DFT results

MACE-MPA-0+D3(BJ) (machine-learned potential) gives LaYO₂I₂ [Imma] a volume of 25 Å3/atom. rev-vdW-DF2 predicts that a 2D form of MoO₃-II [P2₁/m] (thickness 1 layer) has a valence band maximum below the vacuum level of 8.7 eV. As measured, MoO3 (Pnma) has an ionisation energy of 9.5 eV. PBE predicts that the (11-20) facet of Ba₂ScTaS₆ [R-3] (14.1 Å thick film) has a calculated direct gap E_g,dir of 1.006 eV. MACE-MPA-0 (machine-learned potential) predicts that a neutral Sb-on-Al antisite (site 1 of 2) in GaAl4Sb5 [Imm2] (30-atom cell, from the pure elements) has a formation energy of 1.1 eV. GFN1-xTB (tight binding) predicts that Al₂Ga₂P₃As [Amm2] has a Debye temperature (elastic) of 373.2 K. r2SCAN+D3(BJ) gives HfZr₂SnS₈ [Cm] a CBM effective mass of 0.58 m₀. PBEsol predicts that an Al_Ge center (next to 2 Ge, 2 Ni and 4 Pd) in PdNiGeSi [Pm] (1/8 substitution) has a D(E) averaged from about 0.4 eV below to about 0.4 eV above E_F of 0.283 states/eV per atom. SCAN predicts that the (11-20) facet of w-BN [P6₃mc] (5.1 Å thick film) (remark: doubtful: it includes the strain energy of another functional's geometry) has a surface energy σ of 2.3 J/m².